First-principles data

Ti3Ta4VC4 [No. 156] was studied in OFR2, where its density of states within about 0.4 eV of the Fermi level equals 0.623 states/eV per atom.